Calculated properties

Crystal; Case; Functional; Nearest-neighbor H–Al distance (3 Al atoms) [Å]; Longitudinal force constant Φ_L(H–Al) for the 3 Al atoms nearest to H [eV/Å²]; Nearest-neighbor H–N distance (3 N atoms) [Å]; Longitudinal force constant Φ_L(H–N) for the 3 N atoms nearest to H [eV/Å²]; Interatomic distance r between H and its 4th–6th closest N atoms [Å]; Bond-stretching force constant k between H and its 4th through 6th closest N atoms [eV/Å²]
AlN (aluminum nitride); interstitial H atom, charge state -1; HSE06; 1.76; 2.2; 2.27; 3.0; 2.27; 3.7